DFT results

Formula & Symmetry & System & Method & Remark & Result & experiment \\
\hline
L10 PdCo & - & - & PBE & - & average DOS within approximately ±0.2 eV of the Fermi level 1.129 states/eV per atom; mean carrier speed at the Fermi energy 3.361 10⁵ m/s; spin polarization ratio near the Fermi energy -74.03 %; maximum local spin moment 1.970 μB & PdCo (phase not stated): ordered moment 2 μB (for Co, neutron diffraction) \\
Sn2Sb2O5 & P-3m1 & keeping the Ge2Sb2O5 lattice & LDA & - & average DOS within approximately ±0.2 eV of the Fermi level 0.128 states/eV per atom & - \\
PbCdMnFe & P4mm & 4.5 GPa & LDA & - & average DOS within approximately ±0.2 eV of the Fermi level 0.852 states/eV per atom; mean carrier speed at the Fermi energy 2.688 10⁵ m/s; spin polarization ratio near the Fermi energy -64.40 %; maximum local spin moment 3.733 μB & - \\
Ir4ZrGa3 & Im-3m & - & PBE & - & average DOS within approximately ±0.2 eV of the Fermi level 0.643 states/eV per atom & - \\
Hf2CN & R-3m & +2% uniaxial strain along [0001] & LDA & - & average DOS within approximately ±0.2 eV of the Fermi level 0.230 states/eV per atom; mean carrier speed at the Fermi energy 8.947 10⁵ m/s; energy relative to the unstrained structure 6.065 meV per atom; σ_uniaxial (tensile > 0) 8.787 GPa & - \\
NbTiO4 & P4/mmm & - & LDA & - & average DOS within approximately ±0.2 eV of the Fermi level 0.705 states/eV per atom; spin polarization ratio near the Fermi energy 66.54 %; maximum local spin moment 0.438 μB & - \\
CuZnO2 & C2/m & - & PBEsol & - & average DOS within approximately ±0.2 eV of the Fermi level 0.559 states/eV per atom & - \\
WTe2 & - & 2D sheet, in-plane strain: +1.6%, biaxial & PBE & - & average DOS within approximately ±0.2 eV of the Fermi level 0.149 states/eV per atom & - \\
CoNi2Si6 & I4/mmm & - & PBE & - & average DOS within approximately ±0.2 eV of the Fermi level 0.172 states/eV per atom & - \\
WZrSi4 & F222 & - & LDA & - & average DOS within approximately ±0.2 eV of the Fermi level 0.308 states/eV per atom & - \\
Sb4Bi3Br3 & C2/m & 2 GPa & r2SCAN & doubtful & average DOS within approximately ±0.2 eV of the Fermi level 0.363 states/eV per atom & - \\
Mo4SSeTe6 & - & sheet, -3% biaxial strain in its plane & PBEsol & - & average DOS within approximately ±0.2 eV of the Fermi level 0.336 states/eV per atom; energy relative to the unstrained structure 21.09 meV per atom; mean in-plane stress (σxx + σyy)/2 (negative in compression) -7.359 N/m & - \\
CrMnB7C & Pm & - & PBE & - & average DOS within approximately ±0.2 eV of the Fermi level 0.277 states/eV per atom; spin polarization ratio near the Fermi energy -0.44 %; maximum local spin moment 0.513 μB & - \\
FeCo2Ga & Cmmm & +2% biaxial strain in the (001) plane & PBEsol & - & average DOS within approximately ±0.2 eV of the Fermi level 0.372 states/eV per atom; spin polarization ratio near the Fermi energy 21.18 %; maximum local spin moment 2.752 μB; energy relative to the unstrained structure 6.009 meV per atom; average in-plane stress (σxx + σyy)/2 (tensile > 0) 4.565 GPa & - \\
Pt & - & - & PBE & - & average DOS within approximately ±0.2 eV of the Fermi level 1.770 states/eV per atom; mean carrier speed at the Fermi energy 4.305 10⁵ m/s; free-carrier plasma energy averaged over all directions 8.941 eV; direction-averaged ρλ 3.447 10⁻¹⁶ Ω m² & plasma energy 6.6 eV (300 K, infrared Drude fit) \\
CoMn3Si4 & R3 & - & WC & - & average DOS within approximately ±0.2 eV of the Fermi level 0.666 states/eV per atom; spin polarization ratio near the Fermi energy -19.15 %; maximum local spin moment 0.613 μB & - \\
Ni2GeSi & P21/m & +2.4% biaxial strain in the (001) plane & PBEsol & - & average DOS within approximately ±0.2 eV of the Fermi level 0.265 states/eV per atom; energy relative to the unstrained structure 11.63 meV per atom; average in-plane stress (σxx + σyy)/2 (tensile > 0) 5.724 GPa & - \\
Tl6AgAu & R-3m & - & PBE & doubtful & average DOS within approximately ±0.2 eV of the Fermi level 0.446 states/eV per atom & - \\
Co2Fe4Mn & Fmm2 & (001) biaxial strain, ε∥ = +1.6%, ε⊥ = 0 & PBE & - & average DOS within approximately ±0.2 eV of the Fermi level 0.981 states/eV per atom; spin polarization ratio near the Fermi energy -1.84 %; maximum local spin moment 2.693 μB; energy relative to the unstrained structure 8.393 meV per atom; average in-plane stress (σxx + σyy)/2 (tensile > 0) 6.870 GPa & - \\
Os & P63/mmc & (0001) biaxial strain, ε∥ = +2.25%, ε⊥ = 0 & PBEsol & - & average DOS within approximately ±0.2 eV of the Fermi level 0.606 states/eV per atom; mean carrier speed at the Fermi energy 7.564 10⁵ m/s; energy relative to the unstrained structure 42.75 meV per atom; average in-plane stress (σxx + σyy)/2 (tensile > 0) 20.49 GPa & - \\
PdFe7 & Cmmm & - & LDA & - & average DOS within approximately ±0.2 eV of the Fermi level 0.942 states/eV per atom; spin polarization ratio near the Fermi energy 4.78 %; maximum local spin moment 2.697 μB & - \\
AlBSb2 & R3m & +1.5% biaxial strain in the (0001) plane & LDA & - & average DOS within approximately ±0.2 eV of the Fermi level 0.035 states/eV per atom & - \\
MnVP2 & Pmn21 & -2% uniaxial strain along [100] & RPBE & - & average DOS within approximately ±0.2 eV of the Fermi level 0.778 states/eV per atom & - \\
HfCl3 & P63/mcm & at 1.5 GPa & LDA & doubtful & average DOS within approximately ±0.2 eV of the Fermi level 0.357 states/eV per atom & - \\
VNb5N3 & Cm & - & RPBE & - & average DOS within approximately ±0.2 eV of the Fermi level 0.452 states/eV per atom & - \\
MoReS2Te2 & P3m1 & - & rVV10 & - & average DOS within approximately ±0.2 eV of the Fermi level 0.536 states/eV per atom & - \\
Ag3SeS2 & P4/mmm & - & r2SCAN & - & average DOS within approximately ±0.2 eV of the Fermi level 0.559 states/eV per atom & - \\
PtPdGe & Amm2 & +1.8% [010]/[001] shear strain & PBEsol & - & average DOS within approximately ±0.2 eV of the Fermi level 0.239 states/eV per atom; energy relative to the unstrained structure 0.514 meV per atom; shear component of the stress tensor 0.653 GPa & - \\
WPtS4 & I-4 & - & r2SCAN+rVV10 & - & average DOS within approximately ±0.2 eV of the Fermi level 0.438 states/eV per atom & - \\
theta-Ni2Si & - & 5 GPa & PBE & - & average DOS within approximately ±0.2 eV of the Fermi level 0.549 states/eV per atom & - \\
WTaO4 & P-6m2 & (0001) biaxial strain, ε∥ = +1.5%, ε⊥ = 0 & rVV10 & - & average DOS within approximately ±0.2 eV of the Fermi level 0.498 states/eV per atom; average in-plane stress (σxx + σyy)/2 (tensile > 0) 8.589 GPa & - \\
MoWSiN & Pmm2 & uniaxially strained by +1% along [010] & r2SCAN & - & average DOS within approximately ±0.2 eV of the Fermi level 0.400 states/eV per atom; mean carrier speed at the Fermi energy 3.798 10⁵ m/s & - \\